Bi substituting for Sn in ScFe2SnO6 (R3) (1 in 4) was studied in HSE03 (remark: doubtful: the cells may be in different spin or electronic states, so their differences needn't come from the stated change), where its net spin moment of the cell equals 3 μB.
A neutral missing indium atom (site 2 of 4) in AlIn2N3 (Cm, monoclinic) (36 atoms per supercell) was studied in PBEsol, where its net spin moment of the cell equals 2.928 μB and its largest spin moment on one atom equals 0.436 μB.
Zinc at the aluminum position in Al2SiS (I-42d, tetragonal) (site fraction 1/32) was studied in r2SCAN, where its net spin moment of the cell equals 1 μB and its largest spin moment on one atom equals 0.139 μB.
Copper at the cobalt position in CsCoCl3 (cesium cobalt trichloride) (P63/mmc, hexagonal) (25% Cu doping) was studied in HSE06, where its net spin moment of the cell equals 10 μB and its largest spin moment on one atom equals 2.647 μB.
A neutral fluorine self-interstitial in RuLiF6 (P312, trigonal) (24 atoms per supercell) was studied in TASK, where its net spin moment of the cell equals 8 μB and its largest spin moment on one atom equals 2.263 μB.
Within HSE06, germanium at the phosphorus position (8-fold site) in Cd2Sr3P4 (C2/m, monoclinic) (site fraction 1/16) (remark: doubtful) is found to have a net spin moment of the cell of 0.500 μB and a largest spin moment on one atom of 0.053 μB.
Within PBEsol, a neutral missing magnesium atom in BiMgRb (P4/nmm, tetragonal) (24 atoms per supercell) (remark: doubtful) is found to have a net spin moment of the cell of 0.222 μB and a largest spin moment on one atom of 0.029 μB.
Within r2SCAN, oxygen at the nitrogen position in PtCr3N (R-3m, rhombohedral) (site fraction 1/7) (remark: doubtful: the cells may be in different spin or electronic states, so their differences needn't come from the stated change) is found to have a net spin moment of the cell of 49.15 μB.
Within r2SCAN, palladium at the cobalt position (8-fold site) in Al4Ni2Co3Ru3 (P2/m, monoclinic) (16.7% Pd doping) (remark: doubtful) is found to have a net spin moment of the cell of 6.989 μB.
Ga substituting for Au in ScCo4Au (F-43m) (1 in 4) was studied in r2SCAN (remark: doubtful), where its net spin moment of the cell equals 24.26 μB.
Within r2SCAN, nitrogen at the oxygen position (2-fold site) in Hf2BiNaO6 (C2/m, monoclinic) (site fraction 1/18) is found to have a net spin moment of the cell of 1 μB and a largest spin moment on one atom of 0.703 μB.
Within r2SCAN, titanium at the yttrium position in Cu2ScYTe4 (P2/m, monoclinic) (site fraction 1/4) is found to have a net spin moment of the cell of 1 μB and a largest spin moment on one atom of 1.042 μB.
Zinc at the aluminum position in Al4Ni3Co (Cmmm, orthorhombic) (4.17% Zn doping) was studied in PBEsol (remark: doubtful), where its net spin moment of the cell equals 2.404 μB.
Neutral lithium on the tellurium site (next to 2 Bi, 3 Li and 1 Y) in BiYLi2Te4 (P2/m, monoclinic) (32 atoms per supercell) was studied in r2SCAN+D3(BJ), where its net spin moment of the cell equals 1 μB and its largest spin moment on one atom equals 0.211 μB.
Within r2SCAN+D3(BJ), a neutral missing molybdenum atom in MoW2S5Te (P3m1, trigonal) (36 atoms per supercell) (remark: doubtful: the moment doesn't fit the electron count, so bands are partly filled on this k-mesh) is found to have a net spin moment of the cell of 2.75 μB and a largest spin moment on one atom of 0.276 μB.
Within r2SCAN, sulfur at the oxygen position in OsYRa2O6 (Fm-3m, cubic) (site fraction 1/18) (remark: not the ground state) is found to have a net spin moment of the cell of 9 μB and a largest spin moment on one atom of 1.618 μB.
Within mTASK, Te substituting for I in Bi2Se2ClI (P3m1) (1 in 4) is found to have a net spin moment of the cell of 1.001 μB and a largest spin moment on one atom of 0.267 μB.
Se substituting for O (3-fold site) in Na2MnTeO6 (R3) (1 in 24) was studied in r2SCAN, where its net spin moment of the cell equals 12 μB and its largest spin moment on one atom equals 2.673 μB.
A neutral missing rubidium atom (next to 2 Br, 3 Cl and 1 H) in Rb4HCl2Br (P2/m, monoclinic) (32 atoms per supercell) was studied in TASK, where its net spin moment of the cell equals 1 μB.
Within LDA, molybdenum at a substitutional site in diamond cubic silicon (Fd-3m, cubic) (site fraction 1/54) (remark: doubtful: the moment doesn't fit the electron count, so bands are partly filled on this k-mesh) is found to have a net spin moment of the cell of 1.251 μB and a largest spin moment on one atom of 0.854 μB.
Mg substituting for Pt in half-Heusler TiPtGe (F-43m) (1 in 8) was studied in r2SCAN, where its net spin moment of the cell equals 2 μB and its largest spin moment on one atom equals 0.485 μB.
Within r2SCAN, copper at the silver position in lenaite (silver iron sulfide) (site fraction 1/16) is found to have a net spin moment of the cell of 0.000 μB and a largest spin moment on one atom of 3.486 μB.
Antimony at the selenium position in MgIn2Se4 (magnesium indium selenide) (Fd-3m, cubic) (3.12% Sb doping) was studied in PBEsol, where its net spin moment of the cell equals 1 μB and its largest spin moment on one atom equals 0.226 μB.
A neutral missing nitrogen atom in FeMgCs2C6N6 (Fm-3m, cubic) (32 atoms per supercell) was studied in PBEsol, where its net spin moment of the cell equals 1 μB and its largest spin moment on one atom equals 0.436 μB.
Within PBEsol, a neutral In vacancy in zinc-blende InAs (F-43m) (32-atom cell) (remark: doubtful) is found to have a net spin moment of the cell of 0.447 μB and a largest spin moment on one atom of 0.016 μB.
Copper at the gallium position (site 2 of 2) in Ga4CaO7 (C2/c, monoclinic) (site fraction 1/8) was studied in PBEsol, where its net spin moment of the cell equals 2 μB and its largest spin moment on one atom equals 0.871 μB.
Zinc at the tungsten position in 2H-tungsten disulphide (site fraction 1/8) was studied in rev-vdW-DF2 (remark: doubtful), where its net spin moment of the cell equals 0.256 μB and its largest spin moment on one atom equals 0.027 μB.
Bismuth at the tellurium position in K2RbTeH (P4/mmm, tetragonal) (site fraction 1/8) was studied in TASK, where its net spin moment of the cell equals 0.996 μB.
Within SCAN+rVV10, a neutral missing indium atom in InScY2N4 (Cmmm, orthorhombic) (32 atoms per supercell) (remark: doubtful: the moment doesn't fit the electron count, so bands are partly filled on this k-mesh) is found to have a net spin moment of the cell of 2.395 μB and a largest spin moment on one atom of 0.288 μB.
Within TASK, nickel at the zinc position in ilmenite-type zinc metatitanate (25% Ni doping) is found to have a net spin moment of the cell of 2 μB and a largest spin moment on one atom of 1.718 μB.
A neutral missing tungsten atom in WCoCa2O6 (P21/c, monoclinic) (40 atoms per supercell) was studied in BEEF-vdW, where its net spin moment of the cell equals 13.94 μB and its largest spin moment on one atom equals 2.838 μB.
A neutral missing hafnium atom in SnHf2GeO8 (C2/m, monoclinic) (36 atoms per supercell) was studied in BLYP, where its net spin moment of the cell equals 4 μB and its largest spin moment on one atom equals 0.681 μB.